{"formula": "La2Co5NiCu4", "sg": "Cmmm", "xc": "PET-OMat-S (machine-learned potential)", "volume [Å³/atom]": 14.9}
{"formula": "ordered In₀.₅Ga₀.₅P", "sg": "P3m1, #156", "case": "-1.5% uniaxial strain along [1-100]", "xc": "PET-OMAD-S (machine-learned potential)", "volume [Å³/atom]": 22.6}